Simulation summary

binary-encounter-Bethe (BEB) theory on G0W0 levels//ωB97X-D3(BJ) gives gaseous SbI3 (name: antimony triiodide) (remark: this method missed its lab check) a σ$_{max}$ (total electron-impact ionization) of 21.8 Å². binary-encounter-Bethe (BEB) theory on Hartree-Fock orbitals with an ωB97M-V threshold predicts that gaseous SiF4(NHMe2) (name: (dimethylamine)tetrafluorosilicon) (remark: this method missed its lab check) has a σ$_{max}$ (total electron-impact ionization) of 12.7 Å².